First-principles data

* BaPdZnAl [R3m], neutral zinc-on-aluminum antisite (Zn_Al), supercell of 32 atoms: r2SCAN mean outward displacement of first-shell atoms from the defect site 0.020 Å, max. displacement of host atoms 0.181 Å
* RuNi2Cu [P-6m2], neutral ruthenium-on-copper antisite (Ru_Cu), supercell of 36 atoms: r2SCAN mean outward displacement of first-shell atoms from the defect site 0.012 Å, max. displacement of host atoms 0.032 Å
* Mn3Al4 [I4/mmm], neutral Al vacancy (next to 8 Al and 6 Mn), 35-atom cell: PBEsol mean outward displacement of first-shell atoms from the defect site -0.045 Å, max. displacement of host atoms 0.157 Å
* In3AlAs2Sb2 [P1], neutral vacancy on the aluminum sublattice (V_Al), supercell of 32 atoms: r2SCAN mean outward displacement of first-shell atoms from the defect site -0.149 Å, max. displacement of host atoms 0.358 Å
* Sc3TiFe8 [R3m], neutral vacancy on the scandium sublattice (V_Sc) (next to 12 Fe, 1 Sc and 3 Ti), supercell of 36 atoms: r2SCAN (remark: doubtful) mean outward displacement of first-shell atoms from the defect site -0.023 Å, max. displacement of host atoms 0.117 Å
* BaPd2Ga [Pmmn], neutral vacancy on the palladium sublattice (V_Pd), supercell of 32 atoms: r2SCAN mean outward displacement of first-shell atoms from the defect site -0.039 Å, max. displacement of host atoms 0.135 Å
* Hf2Mo3Cr [R-3m], neutral molybdenum-on-chromium antisite (Mo_Cr), supercell of 24 atoms: r2SCAN mean outward displacement of first-shell atoms from the defect site 0.045 Å, max. displacement of host atoms 0.046 Å
* PbBi3Fe3TiO12 [P1], neutral vacancy on the oxygen sublattice (V_O) (site 11 of 12), supercell of 40 atoms: HSE06 (remark: not the ground state) mean outward displacement of first-shell atoms from the defect site 0.221 Å, max. displacement of host atoms 0.834 Å